DFT results

formula  case  method  ¹⁴N Fermi contact hyperfine constant [MHz]  nitrogen-14 anisotropic hyperfine parameter (A∥ − a)/2 [MHz]  CQ(¹⁴N) [MHz]  site spin magnetisation (Voronoi-cell integration) [electrons]
AlN  point defect Mn_Al, charge +2, spin 1, about C3v symmetry, nucleus: N with 1 Mn at 1.80 Å and 3 Al at 1.98 to 2.00 Å, 1.8 Å from the atom with the most spin, mean of 3 alike  DD-PBE0 on HSE06 geometries  -3.15  -2.63  1.96  -0.058
zinc-blende BN  Zn on B's site, charge +1, spin 1, about C3v symmetry, nucleus: N with 4 B at 1.55 to 1.57 Å, 2.38 Å from the atom with the most spin, mean of 3 alike  DD-PBE0 on HSE06 geometries  1.38  1.26  0.33  0.039
GaN  nearest-neighbor B_Ga–Al_Ga pair, charge +1, spin 1/2, about Cs symmetry, nucleus: N with 1 Al at 1.89 Å and 2 Ga at 1.94 Å, with the most spin  PBEsol on HSE06 geometries  17.6  27.2  3.16  0.597